| Crystal | Case | Theory | Effective number of nearest neighbors of Gd | Average length of bonds to Gd [Å] | Effective number of nearest neighbors of Zr | Average length of bonds to Zr [Å] | Effective number of nearest neighbors of O | Average length of bonds to O [Å] |
|---|---|---|---|---|---|---|---|---|
| antipolar Pbca phase of ZrO$_{2}$ with Gd substituted on 6.25% of the cation sites and 1.56% of the O sites vacant for charge compensation | clamped to the polar phase's (111) plane at -2% biaxial strain, in its own lowest orientation, one quasi-random Zr30Gd2O63 cell | r2SCAN+rVV10 | 6.4 | 2.274 | 6.7 | 2.134 | 3.4 | 2.137 |